{"formula": "orthorhombic Mn₂Mg₅O₈", "sg": "Immm", "xc": "r²SCAN+U", "density [g/cm³]": 3.95, "energy above competing phases [meV/atom]": 26}
{"formula": "monoclinic ZnRb₃P₂H", "sg": "Cm", "case": "start: HSE06", "xc": "derived from G0W0@HSE06", "widening of HSE06's gap by G0W0 [eV]": 0.91}
{"formula": "rhombohedral TiCr₃Cs₂O₁₂", "sg": "R32", "xc": "r2SCAN", "volume [Å³/atom]": 16.2}
{"formula": "trigonal Ti₂Al₃NaO₉", "sg": "P-3", "xc": "r2SCAN", "formation energy [eV/atom]": -3.15}
{"formula": "monoclinic RuAsTe", "sg": "P2₁/c", "xc": "r2SCAN", "bulk modulus [GPa]": 131}
{"formula": "cubic AlVMn₂", "sg": "Fm-3m", "case": "double counting: fixed, kelvin: 600", "xc": "PBEsol+DMFT at 600 K with a fixed double counting, paramagnetic", "paramagnet's gap by DMFT [eV]": 0.0, "mass enhancement by DMFT": 2.9, "electronic heat capacity coefficient γ by DMFT, per formula unit [mJ/(mol K²)]": 38.0, "paramagnet's largest lasting local moment along one axis by DMFT [μB]": 1.5, "largest instantaneous local moment along one axis by DMFT [μB]": 2.49}
{"formula": "orthorhombic Au₂Hg₃S₄", "sg": "C222", "xc": "HSE06", "calculated band gap [eV]": 0.00}
{"formula": "GaNbO4", "sg": "P2/c", "xc": "G0W0@r²SCAN", "least direct gap by G0W0 from r2SCAN [eV]": 4.95, "excess of the least direct gap over the band gap by G0W0 from r2SCAN [eV]": 0.03}
{"formula": "rhombohedral NiCdF₆", "sg": "R-3", "xc": "r²SCAN+U", "volume [Å³/atom]": 12.2}
{"formula": "monoclinic CuAcSrH₆", "sg": "C2", "xc": "r²SCANh", "formation energy [eV/atom]": -0.44}
{"formula": "trigonal V₂Nb₃K₃O₁₄", "sg": "P-3m1", "xc": "r²SCAN+rVV10", "formation energy [eV/atom]": -2.68}
{"formula": "tetragonal GaNi₉", "sg": "P4/m", "xc": "PBE", "volume [Å³/atom]": 11.1}